tetragonal Fe4Pt intermetallic in I4/m, tetragonal, transition: Curie | r2SCAN linear response | mean-field TC from linear-response exchange parameters: 2359 K | Curie-Weiss temperature from linear response: 2359 K | magnon bandwidth from linear-response theory: 756 meV | spin stiffness D from linear-response theory: 481 meV Å²
CuCr2S4 in Fd-3m, transition: Curie | r2SCAN linear response | mean-field TC from linear-response exchange parameters: 446 K | Curie-Weiss temperature from linear response: 446 K | magnon bandwidth from linear-response theory: 122 meV [observed: Curie-Weiss temperature = 390 K (spinel)]